| Formula | System | Method | Remark | Result |
|---|---|---|---|---|
| the reaction ZrCpCl2* → ZrCpCl* + Cl* on Si-terminated ZrSi2(021) (axes c < a < b) | - | harmonic transition-state theory on RPBE//rev-vdW-DF2 | - | log10(k1/s⁻¹), forward step, T = 200 °C 4.4; log10(k1/s⁻¹), forward step, T = 300 °C 5.8; log10(k1/s⁻¹), forward step, T = 400 °C 6.9; lg(k_rev/s⁻¹) at 300 °C, site-normalised, unit coverages 5.7 |
| InGaZnO4 with an amorphous structure | In atom (bonded to 4 O and 1 H; to 5 O without the defect; 1.90 Å from the defect) at interstitial H (charge -1; as H on metal; nearest metals In at 1.8 Å, In at 1.9 Å, Ga at 3.1 Å, Ga at 3.2 Å and Zn at 3.4 Å) | DFT (r2SCAN) | not checked against measurements; a learned potential made the glass; usually not the lowest form at this charge; includes a lasting rearrangement of the glass; without the cell's charged background, about 0.2 eV higher per unit of positive charge; with the core hole its sign may differ | initial-state ΔBE(In 1s) vs. the In mean in the defect-free film 0.14 eV; initial-state In 1s core-level shift (CLS) from the same atom's binding energy in the pristine structure 0.25 eV |